According to HSE06 (partly with r2SCAN force constants) + T-matrix and Boltzmann transport, P on Al's site in zinc-blende AlAs in F-43m (charge +2, no free-carrier scattering, 1e20 defects/cm³) (remark: the same calculation in r2SCAN missed its lab check on dopants that give free carriers; the defect's scattering is probably a little low) has a reduction in lattice thermal conductivity at 300 K of 41 % and an additional thermal resistivity at 300 K of 6.9 m K/kW.
According to LAK on r2SCAN geometries, a Zn atom (bonded to 4 O; 2.67 Å from the defect) at an O vacancy holding one H (charge +1; as H on metal; the missing O was bonded to 1 In and 4 Zn; nearest metals Zn at 1.8 Å, Zn at 2.2 Å, In at 2.2 Å, Zn at 2.6 Å and Zn at 2.7 Å) in amorphous indium zinc oxide with an atomic In:Zn ratio of 1:5 (remark: such values missed their lab check; a learned potential made the glass) has a ⁶⁷Zn quadrupolar coupling constant C_Q of -16.6 MHz.
At the r2SCAN+rVV10 level, a gain peak (mostly the O-H stretch of OH bonded to two Al; the higher in wavenumber of 2 such) in the infrared difference spectrum (after less before, reacting groups only, field normal to the surface, 20 cm-1 line width) of the step O-H* + O-HfCl3* → (O)2HfCl2* + HCl (earlier: HfCl4 binds at O-H and loses Cl as HCl) on hydroxylated α-Al2O3(0001) with a bridging OH density of 15.3 nm⁻² (cell covering 1.4 square nanometres) (remark: not checked against measurements; the product may have lower forms) shows an IR intensity increase ΔI per cell, as one line of the same peak height of 22 km/mol.
At the rev-vdW-DF2//r2SCAN+rVV10 level, tricarbonyl(trimethylenemethane)ruthenium adsorbed on a full inhibitor layer of trimethoxy(propyl)silane (bound by Si(nPr)(OMe)3 + H* → SiC5H13O2* + CH4O; 2.0 per nm²) on amorphous WO3 slab with a surface OH density of 4.1 per nm², modeling the native oxide on tungsten (cell footprint 1.46 nm²) (remark: not checked against measurements; one patch of a glass that a learned potential made) shows an adsorption energy of the intact molecule, negative when bound of -0.49 eV.
At the r2SCAN+rVV10 level, adsorbed Ir cluster of size n = 4 on Cu(100) (prior to any reaction with the substrate) (remark: this method missed its lab check; a larger cell may hold a lower, longer shape) shows an energy of the heaped or upright form less the flat-lying form of 1.73 eV.
At the CCSD(T) with measured sublimation enthalpies level, the reaction Ru(MeCp)2(g) + 12 HCOOH(g) → Ru(s) + 24 CO(g) + 19 H2(g) shows a change in enthalpy on reaction, ΔH, at 298 K of 17.44 eV.
According to PBEsol + Boltzmann transport, rutile-type IrO2 (remark: the same calculation in r2SCAN missed its lab check) has a ρa(373 K), phonon-limited of 10.1 micro-ohm cm, a c-axis phonon-limited resistivity at 373 K of 16.2 micro-ohm cm and an orientationally averaged phonon-limited resistivity at 373 K of 11.5 micro-ohm cm.
At the ωB97M-V//ωB97X-D3(BJ) level, gaseous RhCl2Br⁻ (quartet, anion of: bromodichlororhodium) (remark: a ground state's spin is unsure) shows an electronic energy of the doublet relative to the quartet of 0.01 eV.
At the r2SCAN+rVV10 level, a free-standing (100) slab of nonpolar orthorhombic (Pbcn) HfO2 with 6 cation layers (hkl in the 4.9 × 5.7 × 5.2 Å cell setting, O → 2 F substitution at a coverage of 1 per 30 Å² on each surface) (remark: not checked against measurements) shows a surface energy per unit area (mean of both faces, relative to the crystal and free HF and H2O at 0 K) of 0.70 J/m², an energy with respect to the bulk monoclinic (P21/c) phase and isolated HF and H2O molecules at 0 K of 337.6 meV per cation, a parent bulk phase energy with the monoclinic (P21/c) bulk set to zero of 120.4 meV per cation, a substitution energy per O replaced with 2 F, relative to the clean slab, with HF as reactant and H2O as by-product (negative if exothermic) of -3.048 eV, a size of the vacuum-level shift from one face to the other of 0.00 eV and a shift in bulk-based ionization potential from the bare-slab value (averaged over both surfaces) of 0.73 eV.
At the ωB97M(2)//ωB97M-V level, the gas-phase reaction AlMe2(NEtMe) → AlMe2(NHMe) + C2H4 (remark: not checked against measurements) shows a single-step barrier height in enthalpy at 298 K of 297.1 kJ/mol.
At the HSE06 on r2SCAN geometries level, an O atom (bonded to 2 In and 1 Ga; 3.74 Å from the defect) at interstitial H (charge -1; as H on metal; nearest metals Ga at 1.6 Å, In at 2.1 Å, In at 2.7 Å, Zn at 3.3 Å and In at 3.4 Å) in InGaZnO4 in the amorphous state (remark: such values missed their lab check; a learned potential made the glass; usually not the lowest form at this charge) shows an electric quadrupole coupling constant C_Q of the O-17 nucleus of 5.87 MHz.
At the PBEsol ΔSCF on HSE06 geometries level, a Si atom (bonded to 1 O at 1.64 Å and 3 C at 1.88 to 1.90 Å; 4.1 Å from the defect's centre; 0.7 Å into the 4H-SiC from the interface at the Si face (0001) of 4H-SiC) at interstitial H (charge +1; 4.5 Å into the 4H-SiC from the interface at the Si face (0001) of 4H-SiC) in a stack of SiO2/4H-SiC stack with (0001) and (000-1) interfaces (remark: atoms' shifts narrowly missed their lab check; one small model of the interface; the frozen core made Si's shifts 12% too large in test molecules) shows a Si 2p binding energy shift with respect to the same atom without the defect of 0.35 eV, an initial-state component of the Si 2p CLS vs. the same atom in the defect-free cell of 0.36 eV and a final-state (screening) contribution to the Si 2p binding energy shift relative to the same atom in the defect-free structure of -0.01 eV.
At the B3LYP-D4/C-PCM with no outer waters level, aqueous [SnCl4(H2O)2] (octahedral, singlet) shows a bond length r(O-H) at the H bearing the most positive charge of 0.975 Å, a zero-point vibrational energy of 144.0 kJ/mol and a co-ordination number of the tin centre of 6.
According to r2SCAN+rVV10, clean Si-Co-Si trilayer-terminated CoSi2(111) with adsorbed HfI4 (intact molecule, surface coverage 0.91 nm^-2) (remark: at best metastable, as a reacted form is lower in r2SCAN+rVV10) has a distortion energy of the surface on adsorption of 0.48 eV, an adsorbate distortion energy of 2.64 eV, an interaction energy between the distorted adsorbate and distorted surface of -5.51 eV, a nonlocal dispersion component of E_ads of -0.89 eV, a ZPE change on adsorption of 0.01 eV and a harmonic wavenumber of the highest-frequency adsorbate mode of 213 1/cm.
At the optB88-vdW//rev-vdW-DF2 level, the reaction SiH2N(CH3)2* → N(CH3)2* + SiH2* on Mo(321) (remark: the same calculation in rev-vdW-DF2 missed its lab check) shows an activation barrier relative to the adsorbed reactant of 0.34 eV.
At the r2SCAN-D4//ωB97X-D3(BJ) level, the gas-phase DI channel e⁻ + IrOBr3 → 2e⁻ + IrOBr2⁺ + Br (remark: not checked against measurements) shows a thermochemical onset at 0 K of 11.02 eV.
At the TASK on r2SCAN+rVV10 geometries level, a KNbO3(001) thin-film capacitor (polar tetragonal P4mm phase) with TiC(001) electrodes at zero bias (short circuit) (16 cation planes thick, ending in NbO2 below and KO above, rock-salt TiC strained to fit the film, abrupt single-domain model, polarized away from the top interface) (remark: not checked against measurements; the electrode is strained by up to 8.1%; sensitive to the k-mesh; carriers spilled into the film in r2SCAN+rVV10, so barriers and fields reflect a pinned band edge, not the interface) shows an electric field across the film thickness (negative when opposing the polarisation) of -2.9 MV/cm.
According to PBEsol at r2SCAN's lattice, the C-C pair (C(Si)–C(Si)) in β-Si3N4 (charge -4, C1 but nearly Cs symmetry, local vibrational mode: the 2nd highest of 5 found about its light atoms) (remark: the structure may be metastable in r2SCAN; further local modes may be missing) has a harmonic wavenumber of 1415 1/cm.
At the harmonic transition-state theory on optB88-vdW//rev-vdW-DF2 level, the reaction CH2* → CH* + H* on Co(0001) (remark: the same calculation in rev-vdW-DF2 missed its lab check on barriers) shows a log10(kf/s⁻¹) at 200 °C of 11.3, a log10(kf/s⁻¹) at 300 °C of 11.6, a log10(kf/s⁻¹) at 400 °C of 11.8 and a log10 of the site-normalized backward rate constant in s⁻¹ at unit coverages, 300 °C of 8.2.
At the RPBE//r2SCAN+rVV10 level, the reaction Ru(EtCp)(dmpd) → C14H19Ru* + H* (by C-H scission, on the surface's metal atoms; Ru(EtCp)(dmpd) = (2,4-dimethylpentadienyl)(ethylcyclopentadienyl)ruthenium) on bare TiN(100) (1.16 nm² cell) (remark: r2SCAN+rVV10 missed its lab check on barriers; its electronic state is in doubt) shows a surface reaction barrier starting from the adsorbed state of 1.87 eV and a ΔE‡ relative to the separated reactants of 2.44 eV.
At the harmonic transition-state theory on optB88-vdW//rev-vdW-DF2 level, the surface reaction CHC_ads → C2_ads + H_ads on single-crystal W(110) (remark: the same calculation in rev-vdW-DF2 missed its lab check on barriers) shows a log10(kf/s⁻¹) at 200 °C of 3.5, a log10(kf/s⁻¹) at 300 °C of 5.2, a log10(kf/s⁻¹) at 400 °C of 6.4 and a log10 of the site-normalized backward rate constant in s⁻¹ at unit coverages, 300 °C of 3.3.
At the rev-vdW-DF2 level, CH3O* on the Mo/N-terminated β-Mo2N(001) surface shows a Bader net charge Q_ads of -0.55 e, a ΔΦ upon adsorption (1 adsorbate per 1.08 nm²) of -0.08 eV and a highest adsorbate normal-mode frequency (harmonic approximation) of 2952 1/cm.
According to PBEsol on r2SCAN geometries, Zn_i in amorphous In2O3 (charge state q = +2, electron chemical potential at midgap, average over the cells' most stable sites) (remark: not checked against measurements; a learned potential made the glass) has a dissolution energy relative to bulk Zn of -2.94 eV and a formation energy with μ_Zn set to the energy of an isolated Zn atom of -4.52 eV.
According to GGA-PBEsol, RuSi in No. 221 (stretched along [111], otherwise unconstrained) (remark: past the first instability in r2SCAN) has a σ_true at 40% tensile strain of 21.5 GPa.
According to PBEsol on r2SCAN geometries, Ti on Hf's site (3.2 Å into the monoclinic HfO2(010) from the electrode's outer plane; nearest its centre are Ti at 0.0 Å, O at 1.8 Å and O at 1.9 Å) in a stack of TiN(001)/m-HfO2(010)/TiN(001) stack with 3.7 extra O atoms per nm² (remark: atoms' shifts narrowly missed their lab check; one small model of the interface) has an initial-state shift in the 1s binding energy of one oxygen atom caused by the defect centered 1.8 Å away of 0.20 eV, an initial-state O 1s core-electron binding energy shift (ΔCEBE) induced by the defect on one atom lying 1.9 Å from its centre, the lower in value of 2 classes at that radius of 0.19 eV, a change in O 1s binding energy on introducing the defect (initial-state model, single atom, higher in value of 2 kinds of site 1.9 Å from the defect centre) of 0.33 eV, an initial-state shift in the 1s binding energy of one oxygen atom caused by the defect centered 2.0 Å away of 0.09 eV, an initial-state shift in the 1s binding energy of one oxygen atom caused by the defect centered 2.1 Å away of -0.03 eV and an initial-state shift in the 1s binding energy of one oxygen atom caused by the defect centered 2.6 Å away of -0.28 eV.
At the r2SCAN+rVV10 level, Mo(C6H6)2 on amorphous Si2N2O with 1.7 NH2/nm², 3.4 OH/nm² and 3.4 NH/nm² (intact molecule, surface coverage 0.85 nm^-2) (remark: one small patch, and a learned potential made the glass; the surface is metastable, as it has a lower form) shows a sum of the net atomic Bader charges over the adsorbate of 0.03 e and an adsorption-induced vacuum level shift of -0.46 eV.
According to r2SCAN-D4//PBE0-D3(BJ), the gas-phase reaction Al(dmap)(CH3)2 → Al(CH3N(CH3)CH2CH(CH2)O)(CH3) + CH4 (dmap: 1-dimethylamino-2-propoxide) (remark: the same calculation in ωB97M-V missed its lab check on main-group barriers) has an activation enthalpy of an individual reaction step at 298 K of 259.2 kJ/mol.
At the transition-state theory on rev-vdW-DF2//r2SCAN+rVV10 level, the reaction Ru(tmm)(CO)3 → Ru(tmm)(CO)2* + CO (Ru(tmm)(CO)3 = tricarbonyl(trimethylenemethane)ruthenium) at a full inhibitor layer of methanesulfonic acid (bound by MeSO3H + OH* → CH3SO3* + H2O; 3.4 per nm²), less one molecule per cell, on amorphous SiO2 film surface with an areal OH density of 4.1/nm² (in-plane cell area 1.45 nm², pressure of the gas 10 Pa) (remark: not checked against measurements; a product has no bond to the surface, and might desorb; one patch of a glass that a learned potential made; the slab has a lower form; with estimated vibrations) shows a log10 kr (reverse reaction, kr in s⁻¹) at 250 °C of 11.9, an Arrhenius activation energy of the gaseous product's desorption step, 250 °C of 0.24 eV and a log10[k_des(product) (s⁻¹)] at 250 °C of 12.8.
At the LAK with a full core hole on r2SCAN geometries level, an O atom (neighbours Zn at 1.87 Å (which has 3 O), Zn at 2.00 Å (5 O), Zn at 2.01 Å (4 O), In at 2.26 Å (6 O); 3.16 Å from the defect) at an O vacancy (charge 0; the missing O was bonded to 1 In and 3 Zn; nearest metals Zn at 1.7 Å, Zn at 1.8 Å, In at 2.0 Å, Zn at 2.4 Å and In at 3.3 Å) in amorphous indium zinc oxide with an atomic In:Zn ratio of 1:3 (convolved with a 1 eV broadening function, energies calibrated on the observed peak of ZnO) (remark: not checked against measurements; a learned potential made the glass) shows an oxygen K-edge photoabsorption cross section at peak 1 of 3 of 1.06 Mb, a σ_peak (O K-edge, 2nd of 3 peaks) of 0.67 Mb and an O K-edge NEXAFS cross section at the 3rd of 3 maxima of 0.67 Mb.
At the LAK on r2SCAN geometries level, an In atom (bonded to 5 O at 2.07 to 2.32 Å) in amorphous In-Ga oxide (In:Ga = 1:1) (defect-free, quenched sample 1) (remark: such values missed their lab check, which had only other elements; a learned potential made the glass) shows a C_Q(¹¹⁵In) of 352 MHz.
At the PBEsol on rescaled r2SCAN geometries (VASP) level, S on Si's site at the intrinsic stacking fault on (111) in Si in No. 227 (charge q = 0, vs. the same site in the bulk crystal) (remark: not checked against measurements) shows an E_seg (hexagonal stacking, 0.4 Å from the fault midplane) of -0.170 eV and an E_seg (hexagonal stacking, 2.8 Å from the fault midplane) of 0.069 eV.
According to r2SCAN ΔSCF, a Ga atom (neighbours O at 1.82, 1.83, 1.86 and 1.90 Å; nearest metal Ga at 3.13 Å) in amorphous multicomponent oxide with In, Ga and Zn cations in a mole ratio of 3:1:2 (defect-free, melt-quenched sample 3) (remark: not checked against measurements; a learned potential made the glass) has a ΔEB(Ga 2p) with respect to the pristine-film Ga average of 0.14 eV.